First-principles data

Crystal & Symmetry & Case & Method & Vacuum work function [eV] \\
\hline
ZrIrSi (210) & Pnma & - & r2SCAN & 4.37 \\
Heusler Co$_{2}$TiSi (110) & - & - & r2SCAN & 4.37 \\
ScZrSn (21$\bar{3}$0) & P6$_{3}$/mmc & - & r2SCAN & 3.69 \\
Ge$_{3}$Te$_{4}$ (01$\bar{1}$8) & R$\bar{3}$m & - & r2SCAN & 4.53 \\
MgSi & P21/m & (013) surface & r2SCAN & 4.25 \\
(11$\bar{2}$2) Al$_6$Pt$_4$Sm surface & P$\bar{6}$m2, no. 187 & - & r2SCAN & 4.06 \\
ScTe$_{5}$ (010) & Cmcm & - & r2SCAN+rVV10 & 5.25 \\
PdAu$_{6}$ (11$\bar{2}$3) & R$\bar{3}$m & - & r2SCAN & 5.05 \\
SrMg$_{9}$Ag$_{3}$ (001) & C2/m & - & r2SCAN & 3.66 \\
Y$_{3}$Pd$_{4}$Al$_{7}$ (001) & C2/m & - & r2SCAN+rVV10 & 4.14 \\
La$_{2}$SnTe (22$\bar{1}$) & C2/c & - & r2SCAN & 3.44 \\
(011) Ru$_2$CeB$_2$ surface & Fddd, no. 70 & - & r2SCAN & 2.76 \\